Simulation summary

| Crystal | Space group | Case | Method | Calculated smallest direct gap [eV] |
|---|---|---|---|---|
| HfSnO$_{4}$ | Cmmm, #65 | under 7.5 GPa | sX-LDA | 4.543 |
| TlK$_{4}$CuO$_{2}$S | P4/mmm, #123 | - | PBEsol+U | 1.807 |
| MgCd$_{2}$S$_{2}$Te | P3m1, #156 | under 1.5 GPa | evGW@r2SCAN | 1.393 |
| MgSiSb$_{2}$ | I$\bar{4}$2d, #122 | - | DD-r2SCANH | 1.534 |